First-principles data

We ran r²SCAN on enargite-type copper selenophosphate (+1% uniaxial strain along [100]) and found that its longest distance from P to its first shell of neighbours is 2.286 Å and its mean transverse strain is -0.277 %.
We ran r²SCAN on Al8N2P4SbAs (Amm2) (-1.5% uniaxial strain along [001]) and found that its longest distance from P to its first shell of neighbours is 2.367 Å and its mean transverse strain is 0.507 %.
When C16H24B2P2 (P-1) is calculated with r²SCAN+D3(BJ), the longest distance from P to its first shell of neighbours is 1.899 Å.
We ran HSE on wurtzite-derived Zn2PN3 (+1.2% uniaxial strain along [100]) and found that its longest distance from P to its first shell of neighbours is 1.712 Å and its mean transverse strain is -0.301 %.
We ran HSE on Zn3P2O8 (P-1) (-1.5% uniaxial strain along [010]) and found that its longest distance from P to its first shell of neighbours is 1.550 Å and its mean transverse strain is 0.558 %.
When MoAsP (Pca21) (+2% biaxial strain in the (001) plane) is calculated with r²SCAN, the longest distance from P to its first shell of neighbours is 2.533 Å and the strain normal to the (001) plane is -1.304 %.
When AgPS (Pnma) is calculated with HSE, the longest distance from P to its first shell of neighbours is 2.442 Å.
We ran r²SCAN on Al6PSb5 (Pmmm) (at 4.5 GPa) and found that its longest distance from P to its first shell of neighbours is 2.578 Å and its change in volume is -6.444 %.
When gallium aluminum phosphide (Ga2AlP3) (Cm) (at 3 GPa) is calculated with r²SCAN, the longest distance from P to its first shell of neighbours is 2.351 Å and the change in volume is -3.105 %.
When Ga5InP2As4 (Pm) (-1.2% biaxial strain in the (001) plane) is calculated with HSE, the longest distance from P to its first shell of neighbours is 2.539 Å and the strain normal to the (001) plane is 0.562 %.
When wurtzite-derived Mg2PN3 (-1.2% uniaxial strain along [010]) is calculated with HSE, the longest distance from P to its first shell of neighbours is 1.687 Å and the mean transverse strain is 0.402 %.
When In5PAs4 (Imm2) is calculated with r²SCAN, the longest distance from P to its first shell of neighbours is 2.585 Å.
We ran r²SCAN on Ni8As2P (C2/m) (+1.6% biaxial strain in the (001) plane) and found that its longest distance from P to its first shell of neighbours is 2.278 Å and its strain normal to the (001) plane is -1.963 %.
When TiSb3P (Pm) (+2% uniaxial strain along [010]) is calculated with r²SCAN, the longest distance from P to its first shell of neighbours is 2.794 Å and the mean transverse strain is -0.621 %.
We ran r²SCAN on lanthanum platinum phosphide (La2Pt8P) (Amm2) (+2.4% uniaxial strain along [100]) and found that its longest distance from P to its first shell of neighbours is 2.477 Å and its mean transverse strain is -0.753 %.
We ran HSE on orthorhombic cadmium diphosphide (at 1 GPa) and found that its longest distance from P to its first shell of neighbours is 2.192 Å and its change in volume is -1.545 %.
When silver phosphide (Ag3P11) (Cm) (+2% biaxial strain in the (100) plane) is calculated with r²SCAN (remark: doubtful: the result may have an error that comes from the set-up or the analysis), the longest distance from P to its first shell of neighbours is 2.597 Å.
When indium gallium phosphide (In3GaP4) (Amm2) is calculated with r²SCAN, the longest distance from P to its first shell of neighbours is 2.575 Å.
We ran HSE06+D3 on CH7P7O4 (Pc) (+2% biaxial strain in the (100) plane) and found that its longest distance from P to its first shell of neighbours is 2.266 Å and its strain normal to the (100) plane is -0.647 %.
When C10H10F6IN2P (C2/m) (-0.5% biaxial strain in the (100) plane) is calculated with r²SCAN+D3(BJ), the longest distance from P to its first shell of neighbours is 1.619 Å.
We ran HSE06+D3 on phosphorus(III) fluoride (Ama2) (-1.5% biaxial strain in the (100) plane) and found that its longest distance from P to its first shell of neighbours is 1.579 Å and its strain normal to the (100) plane is 0.948 %.
When calcium phosphide (Ca5P8) (C2/m) (+2% biaxial strain in the (001) plane) is calculated with HSE, the longest distance from P to its first shell of neighbours is 2.282 Å and the strain normal to the (001) plane is -0.993 %.
We ran HSE06+D3 on C2Cl4N3P (Cmcm) (at 1.5 GPa) and found that its longest distance from P to its first shell of neighbours is 1.607 Å and its change in volume is -11.31 %.
When Al6Ga2N6AsP (Cm) (+2% uniaxial strain along [100]) is calculated with r²SCAN, the longest distance from P to its first shell of neighbours is 2.300 Å and the mean transverse strain is -0.398 %.
When tungsten gallium phosphide (WGaP) (C2) (+4.5% biaxial strain in the (001) plane) is calculated with r²SCAN, the longest distance from P to its first shell of neighbours is 3.209 Å and the strain normal to the (001) plane is -2.701 %.
We ran r²SCAN on niobium diphosphide (C2/m) (+2% biaxial strain in the (001) plane) and found that its longest distance from P to its first shell of neighbours is 2.989 Å and its strain normal to the (001) plane is -1.495 %.
We ran HSE on B7N3P3As (Imm2) (at 12 GPa) and found that its longest distance from P to its first shell of neighbours is 1.875 Å and its change in volume is -4.722 %.
When AlIn3P2Sb2 (Amm2) (+2% uniaxial strain along [100]) is calculated with r²SCAN, the longest distance from P to its first shell of neighbours is 2.623 Å and the mean transverse strain is -0.532 %.
We ran r²SCAN on AlIn4PAs4 (Cm) (+2% biaxial strain in the (001) plane) and found that its longest distance from P to its first shell of neighbours is 2.605 Å and its strain normal to the (001) plane is -1.741 %.
We ran HSE on In2Sc2P3F3 (C2) (-3% uniaxial strain along [010]) and found that its longest distance from P to its first shell of neighbours is 2.686 Å and its mean transverse strain is 1.334 %.
We ran HSE06+D3 on C6H6IP (P21/m) (-0.8% uniaxial strain along [010]) and found that its longest distance from P to its first shell of neighbours is 1.722 Å.
When calcium gallium phosphide (Ca5Ga2P4) (Cmce) is calculated with r²SCAN, the longest distance from P to its first shell of neighbours is 2.867 Å.